{"compound": "rhombohedral K₄ZnAs₂", "space_group": "No. 166", "system": "at 1 GPa", "method": "GGA-PBEsol", "mean electron mass [m_e]": 0.24}
{"compound": "zinc-blende BeS", "system": "at 3 GPa", "method": "r2SCAN+D3(BJ)", "mean electron mass [m_e]": 0.36}
{"compound": "ceria (CeO2)", "space_group": "Fm-3m", "system": "+1.5% biaxial strain in the (001) plane, other dimensions held", "method": "MS2", "remark": "doubtful", "mean electron mass [m_e]": 3.36}
{"compound": "tetragonal ordered AlAs₀.₅Sb₀.₅", "space_group": "No. 115", "system": "+1.5% biaxial strain in the (001) plane", "method": "r²SCAN", "mean electron mass [m_e]": 0.18}
{"compound": "rhombohedral KO₃Br", "space_group": "No. 160", "method": "LDA", "mean electron mass [m_e]": 0.52}
{"compound": "tetragonal GaBP₂", "space_group": "No. 115", "method": "GGA-PBEsol", "remark": "doubtful: the gap is so narrow that the bands may be inverted", "mean electron mass [m_e]": 0.25}
{"compound": "InAlN2", "space_group": "R3m", "system": "+3% biaxial strain in the (0001) plane", "method": "GGA-PBE", "mean electron mass [m_e]": 0.12}
{"compound": "PbCl2", "space_group": "Fm-3m", "system": "on the lattice of BaCl2", "method": "LDA", "mean electron mass [m_e]": 0.48}
{"compound": "2H-LiNbS2", "space_group": "P63/mmc", "method": "LDA", "mean electron mass [m_e]": 0.50}
{"compound": "alpha-quartz SiO₂", "method": "mBJ", "mean electron mass [m_e]": 0.57, "experiment": "SiO2 (amorphous): electron mass = 0.5 m_e (film, tunnelling effective mass, thermally grown thin oxide, Fowler-Nordheim tunnelling)"}
{"compound": "Sc2InAlN4", "space_group": "R3m", "method": "TPSS", "mean electron mass [m_e]": 0.44}
{"compound": "SnSiO4", "space_group": "I-4", "system": "-2.4% uniaxial strain along [001]", "method": "GGA-PBEsol", "mean electron mass [m_e]": 0.60}
{"compound": "rhombohedral CsNbF₆", "space_group": "No. 148", "method": "PW91", "remark": "doubtful", "mean electron mass [m_e]": 7.00}
{"compound": "zinc-blende SiC", "system": "+1.6% uniaxial strain along [110]", "method": "LDA", "remark": "doubtful: differences from other cells or methods may come from unequal k-meshes, smearings or other settings", "mean electron mass [m_e]": 0.30, "experiment": "unstrained SiC (zincblende, F-43m): electron mass = 0.31 m_e"}
{"compound": "zinc-blende GaP", "method": "rSCAN", "mean electron mass [m_e]": 0.31, "experiment": "electron mass = 0.25 m_e (n-type, cyclotron mass, B along [100], pulsed-field cyclotron resonance)"}
{"compound": "rock-salt NaCl", "method": "revPBE", "mean electron mass [m_e]": 0.41}